Simulation summary

crystal & symmetry & experiment & theory & result \\
\hline
TcB3O8 & P212121 & - & r2SCAN+rVV10 & density 2.84 g/cm³; energy above competing phases 48 meV/atom; cohesive energy 6.11 eV/atom \\
TaW$_{2}$Pd & P4/nmm, no. 129 & - & DFT-r2SCAN & density 16.90 g/cm³; energy above competing phases 28 meV/atom; cohesive energy 7.20 eV/atom; states at Fermi level 0.36 per eV per atom \\
CsPr$_{3}$Ru$_{4}$Ir$_{4}$Sn$_{2}$Si$_{6}$ & P-4m2, no. 115 & - & DFT-r2SCAN & density 8.74 g/cm³; energy above competing phases 58 meV/atom; states at Fermi level 0.35 per eV per atom \\
Ba$_{10}$Ni$_{5}$Ta$_{4}$O$_{30}$ & R-3m, no. 166 & - & r2SCAN+U & density 6.91 g/cm³; energy above competing phases 22 meV/atom \\
TiRh$_{3}$Al$_{2}$ & P-3m1, no. 164 & - & DFT-r2SCAN & density 8.26 g/cm³; energy above competing phases 24 meV/atom; cohesive energy 5.78 eV/atom; states at Fermi level 0.63 per eV per atom \\
TiW$_{17}$S$_{36}$ & P-6m2, no. 187 & - & vdW-DF3-opt2 & density 7.45 g/cm³; energy above competing phases 16 meV/atom \\
Nb$_{2}$CoOsSn$_{2}$ & I-42d, no. 122 & - & DFT-PBEsol & density 10.06 g/cm³; energy above competing phases 115 meV/atom; states at Fermi level 0.97 per eV per atom \\
ScZr$_{3}$C$_{3}$Br$_{2}$ & P2/m, no. 10 & - & DFT-r2SCAN & density 5.56 g/cm³; energy above competing phases -1 meV/atom; cohesive energy 6.46 eV/atom; states at Fermi level 0.11 per eV per atom \\
wurtzite beryllium selenide & - & BeSe (F-43m): cohesive energy = 725 kJ/mol (heats of formation); BeSe (sphalerite, F-43m): density = 4.315 g/cm³ & DFT-r2SCAN & density 4.24 g/cm³; energy above competing phases 7 meV/atom; cohesive energy 4.09 eV/atom \\
V$_{2}$W$_{3}$O$_{14}$ & R-3m, no. 166 & - & r2SCAN+D4 & density 5.53 g/cm³; energy above competing phases 50 meV/atom \\
Ti$_{5}$GeSb$_{3}$ & P6$_{3}$/mcm, no. 193 & - & DFT-PBEsol & density 7.16 g/cm³; energy above competing phases -19 meV/atom; states at Fermi level 0.60 per eV per atom \\
YTeF & P-6m2, no. 187 & - & r2SCAN+rVV10 & density 6.25 g/cm³; energy above competing phases 50 meV/atom; cohesive energy 5.48 eV/atom \\
RaMo$_{6}$O$_{12}$ & C2/m, no. 12 & - & DFT-HSE06 & density 6.00 g/cm³; energy above competing phases 182 meV/atom \\
Fe$_{2}$O$_{3}$ (ferric oxide) & Cmcm, no. 63 & Fe2O3 (R-3c): density = 5.25 g/cm³ (288 to 293 K), cohesive energy = 2404.3 kJ/mol, or 4.9838 eV per atom (298 K) & DFT-r2SCAN & density 3.83 g/cm³; energy above competing phases 94 meV/atom; cohesive energy 5.16 eV/atom \\
Ti$_{5}$Ru$_{8}$Sn$_{3}$ & Pm-3m, no. 221 & - & r2SCAN+rVV10 & density 9.74 g/cm³; cohesive energy 6.25 eV/atom \\
Rb2Sn2O3 & I213 & - & DFT-r2SCAN & density 4.65 g/cm³; energy above competing phases -62 meV/atom; cohesive energy 3.91 eV/atom \\
Cu$_{2}$Mo$_{2}$O$_{7}$ & P-1, no. 2 & - & r2SCAN+U & density 5.33 g/cm³; energy above competing phases 28 meV/atom \\
V3Ni9Cu3Zn & P21/m & - & DFT-r2SCAN & density 8.76 g/cm³; energy above competing phases 23 meV/atom; cohesive energy 4.48 eV/atom; states at Fermi level 0.57 per eV per atom \\
Lu2Hf3 & Cmcm & - & DFT-r2SCAN & density 11.94 g/cm³; energy above competing phases 36 meV/atom; cohesive energy 5.51 eV/atom; states at Fermi level 0.94 per eV per atom \\
Hg$_{4}$Zn$_{3}$BeSe$_{8}$ & P-4, no. 81 & - & r2SCAN+rVV10 & density 6.93 g/cm³; energy above competing phases 23 meV/atom; cohesive energy 2.63 eV/atom \\
KNi$_{2}$B$_{2}$ & Cmcm, no. 63 & - & DFT-r2SCAN & density 3.59 g/cm³; cohesive energy 4.72 eV/atom; states at Fermi level 0.255 per eV per atom \\
Cs$_{2}$SnTe$_{4}$ & Pnma, no. 62 & Cs2SnTe4 (orthorhombic): density = 5.04 g/cm³ (single crystal, calculated from lattice parameters, X-ray) & DFT-PBEsol & density 5.31 g/cm³; energy above competing phases -7 meV/atom \\
Cu$_{2}$Cd$_{5}$ & Ibam, no. 72 & - & DFT-r2SCAN & density 8.84 g/cm³; energy above competing phases 62 meV/atom; cohesive energy 1.82 eV/atom; states at Fermi level 0.28 per eV per atom \\
K$_{2}$TeOF$_{4}$ & Cmcm, no. 63 & - & r2SCAN+rVV10 & density 3.68 g/cm³; energy above competing phases 10 meV/atom; cohesive energy 3.83 eV/atom \\